| Compound | Space group | System | Functional | Remark | E(+1/0) - E_VBM [eV] | E_CBM - E(+1/0) [eV] |
|---|---|---|---|---|---|---|
| diamond cubic Si | Fd3̄m | Zr_{Si} | r2SCAN with HSE06 band edges | not converged with the cell's size; less sure for a partly filled d or f shell | 0.25 | 0.89 |